scandium titanium lanthanum oxide (Sc₂TiLaO₆) (R3); MACE-MPA-0 (machine-learned potential); E_form -3.44 eV/atom
lead mercury zinc selenide (Pb₂Hg₂ZnSe₅) (I-4m2); r2SCAN meta-GGA; E_form -0.38 eV/atom
magnesium tin oxide (Mg₆SnO₈) (Fm-3m); RPA@r2SCAN; E_form -2.78 eV/atom
strontium lutetium iron oxide (Sr₂LuFeO₆) (Fm-3m); LAK; E_form -2.77 eV/atom
Zn₂Mg₃Se₂Te₃ (Imm2); r2SCAN meta-GGA; E_form -0.95 eV/atom
ReSeTe (P-1); r2SCAN+D3(BJ) (remark: doubtful: it includes the strain energy of another functional's geometry); E_form -0.31 eV/atom
In₇N₃P₃As (Imm2); PET-OMAD-S (machine-learned potential); E_form 0.00 eV/atom
lutetium scandium oxide (LuScO₃) (R3c); MACE-MPA-0 (machine-learned potential); E_form -3.75 eV/atom
InCu₂SeS₂ (Cc); PET-OMAD-S (machine-learned potential); E_form -0.38 eV/atom
scandium rhodium palladium boride (Sc₂Rh₄Pd₂B) (I4/mmm); MACE-MPA-0 (machine-learned potential); E_form -0.79 eV/atom
strontium lead telluride (SrPb₅Te₆) (C2/m); DFT (PBEsol); E_form -0.59 eV/atom
cobalt silicide (Co₅Si) (Cmmm); MACE-MPA-0 (machine-learned potential); E_form -0.17 eV/atom
thorium copper phosphide (ThCu₂P₂) (P-3m1); DFT (PBEsol); E_form -0.80 eV/atom
C₆H₆IN (P2₁/m); r2SCAN+D3(BJ); E_form -0.06 eV/atom
Zr₄SiN₅ (R-3m); PET-OMAD-S (machine-learned potential); E_form -1.53 eV/atom
intermetallic HfRuNi₄ (F-43m); MS1 (remark: doubtful: it includes the strain energy of another functional's geometry); E_form -0.28 eV/atom
intermetallic Au₂CuIn (Pmmn); optB88-vdW (remark: doubtful: it includes the strain energy of another functional's geometry); E_form -0.08 eV/atom
SnHg2ZnTe4 (P-4m2); DFT (PBEsol); E_form -0.12 eV/atom
SnGe₄Se₃Te₂ (I4mm); MACE-MPA-0 (machine-learned potential); E_form -0.20 eV/atom
iron gallium germanide (Fe₆GaGe) (P4/mmm); DFT (PBEsol); E_form -0.15 eV/atom
lead praseodymium scandium oxide (PbPr₂Sc₂O₇) (I4/mmm); BEEF-vdW (remark: doubtful: it includes the strain energy of another functional's geometry); E_form -3.05 eV/atom
yttrium scandium aluminum nitride (Y₂ScAlN₄) (Pmmm); DFT (PBEsol); E_form -1.54 eV/atom
BeNa2GeS4 (I-4); DFT (PBEsol); E_form -0.90 eV/atom
VO (P63mc); DFT-LDA (remark: doubtful: it includes the strain energy of another functional's geometry); E_form -2.00 eV/atom [experiment: VO (Fm-3m): formation enthalpy = -432 kJ/mol (298 K)]
Si₃GeC₄ (Cm), ordering with Cm symmetry, 33% of pairs unlike; r2SCAN+SOC (remark: doubtful: it includes the strain energy of another functional's geometry); E_form -0.18 eV/atom
intermetallic Y₂HfCu₆ (P6/mmm); r2SCAN meta-GGA; E_form -0.16 eV/atom
HfTaSe3Te (Pm); rVV10; E_form -0.84 eV/atom
intermetallic Co₂NiIrAl₄ (Pmm2); DFT (PBEsol); E_form -0.68 eV/atom
NaCuZrO3 (Cmcm); SevenNet-0 (machine-learned potential); E_form -2.10 eV/atom
AlIn₅NAs₅ (Cm); TM (remark: doubtful: it includes the strain energy of another functional's geometry); E_form -0.13 eV/atom
yttrium niobium nitride (YNbN₂) (P3m1), ordering with P3m1 symmetry, 12% of pairs unlike; DFT (PBEsol); E_form -1.46 eV/atom
tantalum chromium aluminum carbide (Ta₃CrAl₂C₂) (P3m1); HSE06 hybrid DFT; E_form -0.38 eV/atom